r²SCAN+rVV10 predicts that Sr2AgAuBi2 intermetallic (P-6m2) has an electrons per atom (filled shells, Bi 6p) of 4.5 and a band centre from the Fermi level (filled shells, Bi 6p) of -2.70 eV. r²SCAN+rVV10 predicts that the cesium lanthanum uranium sulfide Cs3La3US8 (R-3m) has an electrons per atom (filled shells, Cs 5p) of 6.0, a band centre from the valence band top (filled shells, Cs 5p) of -9.06 eV, an electrons per atom (filled shells, La 5d) of 1.7, an electrons per atom (filled shells, La 4f) of 0.2, a band centre from the valence band top (filled shells, La 4f) of -2.15 eV and an electrons per atom (filled shells, U 6d) of 2.3. r²SCAN+rVV10 predicts that In2Se2Te2Zn (P1) has an electrons per atom (filled shells, Zn 3d) of 10, a band centre from the valence band top (filled shells, Zn 3d) of -6.76 eV, an electrons per atom (filled shells, In 5s) of 1.1, a band centre from the valence band top (filled shells, In 5s) of -6.01 eV, an electrons per atom (filled shells, In 5p) of 1.7 and an electrons per atom (filled shells, Te 5s) of 1.8. r²SCAN+rVV10 gives C10H6CdN12 (I41/amd) an electrons per atom (filled shells, H 1s) of 0.7 and a band centre from the valence band top (filled shells, H 1s) of -5.76 eV. r2SCAN meta-GGA predicts that Mg2In6Ga (C2/m) has an electrons per atom (filled shells, Ga 4p) of 2.4 and a band centre from the Fermi level (filled shells, Ga 4p) of -3.07 eV. r²SCAN+rVV10 gives C12H8ClNO2S2 (P-1) an electrons per atom (filled shells, N 2p) of 1.8, a band centre from the valence band top (filled shells, N 2p) of -8.54 eV, an electrons per atom (filled shells, S 3p) of 3.8, a band centre from the valence band top (filled shells, S 3p) of -3.25 eV, an electrons per atom (filled shells, Cl 3p) of 5.1 and a band centre from the valence band top (filled shells, Cl 3p) of -3.45 eV. r²SCAN+rVV10 gives LaFe intermetallic (R-3m) an electrons per atom (filled shells, La 5d) of 2.5, a band centre from the Fermi level (filled shells, La 5d) of -1.44 eV, an electrons per atom (filled shells, La 4f) of 0.2, a band centre from the Fermi level (filled shells, La 4f) of -1.07 eV, an electrons per atom (filled shells, Fe 3d) of 6.7 and a band centre from the Fermi level (filled shells, Fe 3d) of -2.14 eV. r2SCAN meta-GGA predicts that MgPt2Cu intermetallic (I4/mmm) has an electrons per atom (filled shells, Pt 5d) of 9.3, a band centre from the Fermi level (filled shells, Pt 5d) of -2.98 eV, an electrons per atom (filled shells, Cu 3d) of 9.8 and a band centre from the Fermi level (filled shells, Cu 3d) of -2.28 eV. r2SCAN meta-GGA predicts that Cu8ZnIn2 intermetallic (Immm) has an electrons per atom (filled shells, Cu 3d) of 9.8, a band centre from the Fermi level (filled shells, Cu 3d) of -3.18 eV, an electrons per atom (filled shells, Zn 3d) of 10, a band centre from the Fermi level (filled shells, Zn 3d) of -7.66 eV, an electrons per atom (filled shells, In 5s) of 1.3 and a band centre from the Fermi level (filled shells, In 5s) of -6.11 eV. r2SCAN meta-GGA gives the magnesium gallium rhodium oxide MgGaRhO4 (P4122) an electrons per atom (filled shells, O 2p) of 5.0 and a band centre from the valence band top (filled shells, O 2p) of -4.19 eV. r2SCAN meta-GGA gives VFe4Co intermetallic (P4/mmm) an electrons per atom (filled shells, V 3d) of 3.9, a band centre from the Fermi level (filled shells, V 3d) of -2.44 eV, an electrons per atom (filled shells, Fe 3d) of 6.7, a band centre from the Fermi level (filled shells, Fe 3d) of -2.84 eV, an electrons per atom (filled shells, Co 3d) of 7.8 and a band centre from the Fermi level (filled shells, Co 3d) of -2.76 eV. r²SCAN+rVV10 predicts that the barium strontium lead iodide BaSrPb2I8 (P2/m) has an electrons per atom (filled shells, Ba 5p) of 6.0, a band centre from the valence band top (filled shells, Ba 5p) of -12.31 eV, an electrons per atom (filled shells, Pb 6s) of 2.0, a band centre from the valence band top (filled shells, Pb 6s) of -6.78 eV, an electrons per atom (filled shells, Pb 6p) of 1.5 and an electrons per atom (filled shells, I 5p) of 5.5. r²SCAN+rVV10 gives the gallium chromium vanadium telluride GaCr3VTe8 (R3m) an electrons per atom (filled shells, Ga 4s) of 1.2, a band centre from the Fermi level (filled shells, Ga 4s) of -7.60 eV, an electrons per atom (filled shells, Ga 4p) of 1.9, an electrons per atom (filled shells, Cr 3d) of 4.9, a band centre from the Fermi level (filled shells, Cr 3d) of -2.33 eV and an electrons per atom (filled shells, V 3d) of 3.8. r2SCAN meta-GGA gives ThCd2Sn (P4/mmm) an electrons per atom (filled shells, Th 6d) of 3.6, a band centre from the Fermi level (filled shells, Th 6d) of -2.13 eV, an electrons per atom (filled shells, Th 5f) of 0.4, a band centre from the Fermi level (filled shells, Th 5f) of -1.10 eV, an electrons per atom (filled shells, Cd 4d) of 9.9 and a band centre from the Fermi level (filled shells, Cd 4d) of -9.03 eV. r²SCAN+rVV10 predicts that the sodium cerium protactinium selenide Na3Ce2PaSe6 (C2/m) has an electrons per atom (filled shells, Ce 5d) of 1.8, an electrons per atom (filled shells, Ce 4f) of 1.3, a band centre from the Fermi level (filled shells, Ce 4f) of -0.89 eV, an electrons per atom (filled shells, Pa 6d) of 2.3, an electrons per atom (filled shells, Pa 5f) of 1.9 and a band centre from the Fermi level (filled shells, Pa 5f) of -1.15 eV. r²SCAN+rVV10 gives Br4Cl2Rb2Tc (I4/mmm) an electrons per atom (filled shells, Rb 4p) of 6.0, a band centre from the valence band top (filled shells, Rb 4p) of -9.28 eV, an electrons per atom (filled shells, Tc 4d) of 5.2, a band centre from the valence band top (filled shells, Tc 4d) of -2.71 eV, an electrons per atom (filled shells, Br 4p) of 5.4 and a band centre from the valence band top (filled shells, Br 4p) of -1.63 eV.